cubic GaIn3Sb4 (P-43m), P interstitial defect / a hydrogen-like model (on r2SCAN+rVV10's band mass) (remark: a hydrogen-like estimate) / donor ionisation energy (E_C − E_D) 0.00 eV / energy separation between the deepest defect level and the nearest band edge 0.00 eV
NiAl2O4 (Imma), (103) surface / r²SCAN / γ_surf 1.95 J m-2
B2 CdTm / r²SCAN / bulk modulus K 67 GPa
SrCaSn (Pnma) / HSE06 / calculated smallest direct band-gap energy E_g,dir 0.68 eV / calculated E_g^SOC 0.64 eV
double perovskite MgLaNaTeO6 / a fit to the RPA's screening (on r2SCAN's bands) / inverse screening length 1.42 Å⁻¹
CoPtO2 (R-3m) / r²SCAN / ΔE_f -1.08 eV atom⁻¹
wurtzite-derived zinc silicon nitride / HSE06+D3 / ΔE_f -0.98 eV atom⁻¹
orthorhombic Sn3FeMn2 (Cmmm) / r²SCAN / volume per atom 19.3 Å³/atom
rhombohedral CrSc3O6 (R-3), (0001) surface plane / r2SCAN+U (remark: may be polar) / γ_surf 1.75 J m-2
orthorhombic Gd2Te5 (Cmcm) / r2SCAN+rVV10 / bulk modulus K 50 GPa
trigonal Sr2SBr2 (P-3m1) / r2SCAN+rVV10 / total magnetic moment per atom 0.00 μ_B/atom
alumotantite (aluminum tantalate) / r2SCAN+rVV10 / ρ_calc 7.56 g/cm^3 / formation energy with respect to competing phases -34 meV per atom / E_coh per atom 7.18 eV atom⁻¹ [measured: density = 7.47 g/cm³ (alumotantite)]